First-principles data

| crystal | system | method | remark | change in vacuum level on adsorption (after minus before) [eV] |
|---|---|---|---|---|
| OH-terminated α-cristobalite SiO2(101) bearing 4.9 single Si–OH groups per square nanometer | adsorbed product of the step O-Hf(MeCp)2(OMe)* + H2S → O-Hf(MeCp)2(SH)* + MeOH (earlier: Hf(MeCp)2Me(OMe) binds at O-H and loses Me as CH4), coverage 0.61 × 10¹⁴ cm⁻² | r2SCAN on r2SCAN+rVV10 geometries | the product may have lower forms | -0.73 |
| (0001)-oriented α-Al2O3 with its surface hydroxylated to 15.3 bridging OH per nm² | intact adsorbed MoOCl4, coverage 0.73 × 10¹⁴ cm⁻² | r2SCAN on r2SCAN+rVV10 geometries | a bond of the surface opens | 1.41 |
| F-terminated m-HfO2(-111) (18.3 F nm⁻²) | intact adsorbed iPrOH, coverage 0.76 × 10¹⁴ cm⁻² | r2SCAN on r2SCAN+rVV10 geometries | the surface is metastable, as it has a lower form; a bond of the surface opens | -0.72 |